| Crystal | System | Method | Remark | Result |
|---|---|---|---|---|
| Si(100)-(2×1), with one F on each dimer atom | etch step (*Si)2SiF2 + H2O(g) → (*Si)SiF2(OH) + *SiH (H2O breaking the Si-Si back bond; once the site has reacted with 1 F2), 1.18 nm² cell | RPBE//r2SCAN+rVV10 | r2SCAN+rVV10 missed its lab check on barriers | activation barrier relative to the adsorbed reactants 1.00 eV; relative TS energy (separated reactants = 0) 1.02 eV; reverse barrier height 1.47 eV |
| methylated a-SiO2 (SiOCH model) with 2.8 Si-CH3 and 1.4 OH per nm² | reaction OH* + Hthd → thd* + H2O (Hthd = 2,2,6,6-tetramethyl-3,5-heptanedione (enol)), 1.45 nm² of surface per supercell | HSE06-D3(BJ)//r2SCAN+rVV10 | r2SCAN+rVV10 missed its lab check on barriers; a higher saddle may lie on the way; one patch of a glass that a learned potential made; the slab may have a lower form | activation energy from the adsorbed state 2.02 eV; ETS − E(separated reactants) 0.86 eV |